First-principles data

- cleavage of the SeO–Cl bond in gas-phase SeOCl: r2SCAN-D4//ωB97X-D3(BJ) (remark: not checked against measurements) bond dissociation energy at 0 K 2.40 eV
- OH-terminated α-cristobalite SiO₂(101) bearing 4.9 single Si–OH groups per square nanometer, C atom (bonded to 3 H and C; one of 5 alike) of intact adsorbed Nb(OEt)5, coverage 0.61 × 10¹⁴ cm⁻²: PBEsol ΔSCF on r2SCAN+rVV10 geometries (remark: its lab check passed, but had no case like this) C 1s BE (vs. E_vac of the adsorbate-free surface, one-point calibration to experiment) 289.75 eV
- two-atom system of uncharged Fe and Sr in free space, collision treated classically, repulsive wall only, lowest state found, as a function of relative translational energy: scalar-relativistic r2SCAN (remark: not checked against measurements) σMT(E = 100 eV) 3.66 Å², σMT(E = 300 eV) 2.35 Å², σMT(E = 1000 eV) 1.33 Å², σMT(E = 3000 eV) 0.676 Å²
- baddeleyite (zirconium(IV) oxide), Cr replacing Zr (Cr_Zr), μ_tot(q = -1) = 3 μB, μ_tot(q = -2) = 4 μB: DD-r2SCAN ε(1−/2−) − Ev 4.83 eV, Ec − ε(1−/2−) 1.18 eV
- dissociative electron attachment to gas-phase As(NH₂)₂ forming NH₂⁻ and As(NH₂): CCSD(T)//ωB97X-D3(BJ) (remark: not checked against measurements; a ground state's spin is unsure) thermochemical threshold at 0 K 2.07 eV
- gaseous Sn(allyl)⁺, singlet, cation of: (allyl)tin: ωB97X-D3(BJ) smallest tin–carbon internuclear separation (central atom to ligand) 2.332 angstrom, longest centre–ligand distance r_max(Sn–C) 2.399 angstrom
- pristine Cu(111), reaction HfCp(NMe2)3 → C11H22HfN3* + H* (by C-H scission; HfCp(NMe2)3 = (cyclopentadienyl)tris(dimethylamido)hafnium) at a full inhibitor layer of butanethiol (bound by BuSH → C4H9S* + ½ H2; 6.1 per nm²), less one molecule per cell,, lateral cell area: 1.48 nm²: rev-vdW-DF2//r2SCAN+rVV10 (remark: not checked against measurements; a surface atom is drawn up, over an unknown barrier; an unconfirmed saddle) transition-state level, with the zero of energy at the separated reactants 2.01 eV, barrier height measured from the adsorbed state 2.64 eV, ΔE‡ shift of the TS level by the inhibitor (inhibited − uninhibited, best site on each) 2.35 eV
- wurtzite zinc monoxide [P6₃mc], Zn monovacancy (V_Zn), global-minimum configuration found for each charge state: DD-r2SCAN (remark: not checked against measurements) lowest eigenvalue of the elastic dipole tensor in charge state -1, with the Fermi level at the VBM (positive for lattice expansion) 2.0 eV, intermediate principal value of the elastic dipole tensor (positive = expansive) for charge state -1, Fermi level at the VBM 2.5 eV, largest eigenvalue of the defect force-dipole tensor at charge -1, with the Fermi level at the valence band edge (positive when the defect expands the lattice) 2.6 eV
- diplatinum silicide (Pt₂Si) [I4/mmm], (001) surface, outer planes as cut: Si/Pt2/Si/Pt2 at depths of 0.0/1.5/3.0/4.5 Å, axes: 4.0 × 4.0 × 6.0 Å: rev-vdW-DF2 (remark: not checked against measurements) surface formation energy (at mid-range chemical potentials) 1.80 J m-2, surface formation energy (Si-poor limit) 2.17 J m-2, surface formation energy (Si-rich limit) 1.42 J m-2
- bixbyite diindium trioxide [Ia3̄], vacancy-Mg pair (V_In–Mg_In), charge -1, spin 1/2, on the In site with 6 O at a mean 2.18 Å and the In site with 6 O at a mean 2.19 Å, about C1 symmetry, nucleus: Mg with 5 O at 2.05 to 2.15 Å, part of the defect, 2.52 Å from the atom with the most spin: PBEsol on HSE06 geometries ²⁵Mg quadrupolar coupling constant CQ 7.30 MHz, Voronoi spin population of the atom 0.000 electrons
- Cu(acac)2 adsorbed on Al-terminated θ-CuAl2(001) precovered with 15.9 Al per nm², 1.83 nm² cell, acac: acetylacetonate: optB88-vdW//rev-vdW-DF2 (remark: the same calculation in rev-vdW-DF2 missed its lab check on clean surfaces; a bond is so stretched that an adsorbate may be little more than its pieces; an adsorbed state may be short-lived; it may split as it lands) adsorption energy (negative values indicate binding) -4.52 eV, change in adsorption energy relative to the clean surface (positive = weaker binding) 0.19 eV
- Al adatom on a freestanding 1T-phase HfSe₂ monolayer: rev-vdW-DF2 (remark: a shallow level, mostly set by the cell's size; depends on the cell's size; such values missed their lab check) ε(1+/0) − Ev 0.37 eV, Ec − ε(1+/0) 0.20 eV, (+1/0) transition level referenced to vacuum -5.32 eV
- vapor-phase oxidative addition (OA) step Rh(CH₂CHCH₂)(CO)₂ + SiH₂Cl₂ → RhH(CH₂CHCH₂)(SiHCl₂)(CO)₂: ωB97M-V//ωB97X-D3(BJ) (remark: this method missed its lab check on transition metals' reaction enthalpies; a species has a lower, rearranged form) enthalpy change of the reaction at 298 K -43.8 kJ/mol, Gibbs free energy of reaction at 100 °C and 1 bar 21.6 kJ/mol, Gibbs free energy of reaction at 200 °C and 1 bar 39.7 kJ/mol, Gibbs free energy of reaction at 300 °C and 1 bar 57.8 kJ/mol, Gibbs free energy of reaction at 400 °C and 1 bar 75.7 kJ/mol
- LiIr3 [Imm2], r2SCAN structure, axes a < c < b: LAK + Boltzmann transport with a constant mean free path (remark: the same calculation in r2SCAN missed its lab check) effective carrier density derived from the magnitude of the averaged Hall coefficient at 295 K 4.34 ×10²² cm⁻³, Hall mobility per nm of mean free path at 295 K 1.83 cm²/Vs
- Al2Sc [Fd-3m], Al vacancy: PBEsol + transition-state theory with r2SCAN vibrations (remark: the same calculation in r2SCAN missed its lab check on diffusion in compounds) base-10 logarithm of the defect diffusivity in cm²/s at 300 °C -6.4
- first intermediate in the aqueous cleavage of the Si-O bond of Si(OSiH3)2F-OSiH3 (a cluster model of SiO2) by HF with H3O⁺, 3 further explicit waters, etchant at 1 mol/L, its parts already together, associative path; at this point: adduct: ωB97M-V/SMD//B3LYP-D4 Wiberg bond order between the central Si and the leaving O 0.63, partial charge on the central Si from IAO population analysis 1.94 e, net atomic charge of the leaving O from IAO population analysis -0.97 e
- C40 TaSi₂(101̄1)-Si surface, clean and flat, as-cut d12 = 0.67 Å, second layer (Si), 1x1 surface unit cell: r2SCAN (remark: not checked against measurements; a lower electronic state was found but not used) share of reflected electrons that change band 0.19
- gaseous RuCl3: PBE0-D3(BJ) μ 0.60 D, energy of the highest-lying occupied molecular orbital -7.97 eV, calculated E_gap (HOMO-LUMO) 3.34 eV, ZPVE 9.0 kJ/mol, standard molar entropy at 298 K 353 J/(mol K), harmonic frequency of the strongest IR band 434 1/cm
- hydroxylated MgO(111) (13.1 bridging OH/nm²) after OH → Cl exchange at 13.1 sites per nm², reaction OH(surface) + 1/2 Cl2(g) → Cl(surface) + 1/2 O2(g) + 1/2 H2(g), lateral cell area of 0.92 nm²: HSE06//r2SCAN+rVV10 (remark: not checked against measurements; a rebuilt layer, which a real surface needn't reach) mean reaction energy between zero coverage and this coverage 1.91 eV
- alpha-Al2O3 [R-3c], Ga on Al's site, charge -2, Ga relaxed off the site, no free-carrier scattering, 1e20 defects/cm³, averaged over directions: HSE06 (partly with r2SCAN force constants) + T-matrix and Boltzmann transport (remark: the same calculation in r2SCAN missed its lab check on dopants that give free carriers; may not be converged in the phonon mesh) lattice thermal conductivity at room temperature with defect scattering from the mass difference only 32.7 W/m·K
- bare rutile TiO2(110), reaction Ti* + 4 CF3COOH(g) → Ti vacancy holding 4 H + Ti(CF3COO)4(g) at a top Ti atom (originally bonded to 5 O), 1.15 nm² cell: rev-vdW-DF2//r2SCAN+rVV10 (remark: r2SCAN+rVV10 missed its lab check on which materials etch; sensitive to the slab's thickness) overall ΔE per removed atom -0.73 eV
- Na adatom on a free-standing 1T-ZrS₂ monolayer with a nearest-neighbour S divacancy across the layer, one vacancy in the top and one in the bottom face: rev-vdW-DF2 on r2SCAN+rVV10 geometries (remark: not checked against measurements; the empty opening is metastable) ΔE‡ for passage through the sheet, relative to the landing site 2.04 eV
- formation of Rh(PF₃)₄* and H₂* from RhH(PF₃)₄* and H* on the Si-terminated (011) facet of MnP-type RhSi (b < a < c setting): RPBE//rev-vdW-DF2 ΔE‡ from the separately adsorbed reactants 1.11 eV
- interstitial H near the interface of amorphous HfO2 on amorphous InGa3Zn2O8, 3.4 Å into the amorphous HfO2 from interface 2, bonded to 1 O at charge +1, bonded to 2 Hf at charge -1, Fermi level at the VBM of amorphous InGa3Zn2O8, against H2 molecules: HSE06 (remark: one site in one model; not checked against measurements) E^f (q = +1) -2.85 eV, E^f (q = 0) 2.43 eV, E^f (q = -1) 4.46 eV